DFT results

## orthorhombic AuCaGaMg (space group Cmc21)
DFT-r2SCAN results
average Ca Bader charge: 1.36 e
average Mg Bader charge: 1.40 e
average Au Bader charge: -2.09 e
average Ga Bader charge: -0.67 e

## hexagonal Cs2O6S2 (space group P63mc)
DFT-r2SCAN results
average Cs Bader charge: 0.92 e
average S Bader charge: 3.28 e
average O Bader charge: -1.40 e

## tetragonal LaMnRuSi2 (space group I-4m2)
DFT-r2SCAN results
average La Bader charge: 1.51 e
average Mn Bader charge: 0.41 e
average Ru Bader charge: -0.95 e
average Si Bader charge: -0.48 e

## monoclinic CoFr4O4 (space group C2/m)
r2SCAN+U+rVV10 results
average Fr Bader charge: 0.82 e
average Co Bader charge: 1.47 e
average O Bader charge: -1.18 e